Simulation summary

crystal, symmetry, system, theory, remark, result
"self-trapped holes (peroxide, charge state +2) in amorphous Ga-Zn-O (Ga:Zn = 1:1)", -, "charge +2, as a peroxide ion, with O bonded to Zn at 2.00 Å, Zn at 2.10 Å, Zn at 2.30 Å, and O bonded to Zn at 2.02 Å, Zn at 2.04 Å, Zn at 2.07 Å", r2SCAN, a learned potential made the glass; the holes would rather be in the valence band, distance between the two bonded oxygen atoms 1.508 Å; highest harmonic vibrational frequency of the defect atoms (host fixed) 833 1/cm; avg. Bader charge per atom of that O -0.71 e
4H-SiC, -, "Er at the C position, 4H polytype, Er displaced from the quasi-cubic C site into a vacancy-interstitial-like configuration, q = +3, defect density 1e20 cm^-3, without phonon-carrier scattering, within the RTA at 300 K", r²SCAN + T-matrix and Boltzmann transport, this method missed its lab check on dopants that give free carriers; the defect's scattering is probably a little low, frequency below which phonons contribute 50% of κ_L 2.1 THz; phonon mean free path Λ corresponding to a normalized cumulative thermal conductivity of 50% 780 nm
the aqueous oxidation of the Si-Ge bond of Si(SiH3)2(OH)-GeH3 (a cluster model of SiGe) by H2O2, -, "3 further explicit waters, etchant at 1 mol/L, multistep oxidation", r²SCAN-D4/SMD//B3LYP-D4, "this method missed its lab check; in ωB97M-V/SMD it lies below a neighboring minimum, so is no barrier from that side", Gibbs free energy difference ΔG at 25 °C of transition state 1 (Si-O formation accompanied by H transfer) with respect to the sum of the isolated reactants 55.8 kJ/mol
bulk SnF4, I4/mmm, etch reaction SnF4(s) + 4 HCl(g) → SnCl4(g) + 4 HF(g), HSE06-D3(BJ)//r²SCAN+rVV10, only r2SCAN+rVV10 has a lab check's verdict, energy change of the overall reaction per etched atom -0.09 eV
SnSe₂ bilayer with antiparallel layers shifting laterally from AbC AcB to AbC BaC stacking order, -, "biaxially strained by +4%, stacking written from the bottom layer up, anion sites capitalized", LDA, not checked against measurements, 2D elastic tensor component C11 of one layer 47.8 N/m; 2D elastic tensor component C12 of one layer 9.5 N/m
"SrTiO₃ in the perovskite structure with 1 La and 1 Al substituting for Sr and Ti, respectively, per 4 f.u.", -, "most stable arrangement found, (110)-oriented film, 0% in-plane biaxial strain, P1 symmetry, pseudocubic a ≤ b, monodomain, clamped-cell response at 0 K", r²SCAN+rVV10 with PBEsol's Born charges and ε∞, "this method missed its lab check; for one orientation of the dopants; the cell is polar, so this may be a frozen ferroelectric's response; its symmetry isn't settled; r2SCAN+rVV10 missed a lab check of how strain shifts anatase's soft mode; omits the quantum motion that keeps real SrTiO3 non-polar", induced OOP polarization at 1 MV/cm (dielectrically softer sense) 11.44 μC/cm²; energy stored per unit volume at a through-thickness field of 1 MV/cm of the softer polarity 3.97 J/cm³
otherwise H-passivated (110) surface of Si, -, "band of the torsion of SiH bonded to Ge (mixed with the bend of H bonded to two Si; one mode per cell) at the reacting site after the step SiH2Cl* → SiH* + HCl(g) (at two bonded surface atoms (Ge-SiH2Cl and Ge-H)), cell area 1.3 nm²", PBEsol, not checked against measurements; the product may have lower forms, "infrared intensity I_⊥ (per cell, field perpendicular to the surface plane) 1.4 km/mol"
amorphous ternary oxide containing gallium and zinc in a mole ratio of 1 to 2, -, "O atom (bonded to 2 Ga and 2 Zn; 3.49 Å from the defect) at interstitial H (charge +1; as a hydroxyl; nearest metals Zn at 2.3 Å, Ga at 2.4 Å, Ga at 2.8 Å, Zn at 3.0 Å and Zn at 3.1 Å)", LAK on r²SCAN geometries, such values missed their lab check; a learned potential made the glass; includes a lasting rearrangement of the glass, C_Q (e²qQ/h) of ¹⁷O 3.65 MHz
"slab model of the antipolar orthorhombic Pbca Hf₀.₅Zr₀.₅O₂ (100) surface (free-standing, 2 cation layers)", -, "Miller indices referred to a 10.0 × 5.2 × 5.1 Å cell, alternating Hf and Zr planes, clean surface", r²SCAN+rVV10, not checked against measurements, average surface M–O_2c bond length 1.96 Å; average q_Bader of surface O bound to 2 cations -1.21 e; average surface M–O_4c bond length 2.19 Å; average q_Bader of surface O bound to 4 cations -1.35 e
gas-phase dissociative electron attachment e⁻ + AlMe2(StBu) → AlMe2 + StBu⁻, -, -, B2GP-PLYP-D3(BJ)//ωB97X-D3(BJ), not checked against measurements, thermodynamic threshold (T = 0 K) 1.98 eV
gas-phase reaction Ga(acac) → Ga + acac, -, acac: acetylacetonato, PBE0-D3(BJ), not checked against measurements, BDE_298 411.3 kJ/mol; ΔS of reaction at T = 298 K and p = 1 bar 145 J/(mol K)
wurtzite-structure ZnO with 66.7% of its cation sites occupied by Mg, -, "film orientation (0001), 0% biaxial strain, Mg₃₂Zn₁₆O₄₈ simulation cell, one quasi-random structure", r2SCAN, not checked against measurements, "static relative permittivity ε_r normal to c at constant strain 6.22; low-frequency dielectric constant for E ∥ c, clamped cell 7.40"
gas-phase ion-pair dissociation e⁻ + RuF₂(OH) → RuF(OH)⁺ + F⁻ + e⁻, -, -, PBE0-D3(BJ)//ωB97X-D3(BJ), not checked against measurements; a ground state's spin is unsure, thermodynamic threshold (T = 0 K) 9.70 eV
bare (0001) face of ruthenium, -, "MoCl5 adsorbed on a full inhibitor layer of acetylacetone (enol) (bound by Hacac → C5H7O2* + ½ H2; 2.5 per nm²), less one molecule per cell,, 1.57 nm² supercell", optB88-vdW//r²SCAN+rVV10, not checked against measurements, "adsorption energy of the intact molecule, negative when bound -2.75 eV"
bare TiN(100), -, "reaction [C6H6N]* + Mo(NtBu)2(NMe2)2 → NMe2* + [C6H6N]Mo(NtBu)2(NMe2) (Mo(NtBu)2(NMe2)2 = bis(tert-butylimido)bis(dimethylamido)molybdenum) at a full inhibitor layer of aniline (bound by aniline → C6H6N* + ½ H2; 4.5 per nm²), 1.78 nm² cell", rev-vdW-DF2//r²SCAN+rVV10, "not checked against measurements; from a constrained structure, not a true saddle; its electronic state is in doubt", transition-state energy relative to the adsorbed state 6.22 eV
theta-Al₂O₃, -, "hydrogen-hydrogen pair (Hᵢ–Hᵢ), ground-state configuration in each charge state", HSE06, the pair may not be bound; not checked against measurements, "lowest principal value of the elastic dipole tensor for q = +2, E_F = E_VBM (positive = expansive) -0.7 eV; intermediate principal component of the defect elastic dipole in charge state +2, Fermi energy at the valence-band maximum, positive for a defect that expands the host 8.0 eV; P_1 in the +2 charge state for E_F = E_v (elastic dipole principal values ordered P_1 ≥ P_2 ≥ P_3, positive for dilatation of the crystal) 12.7 eV"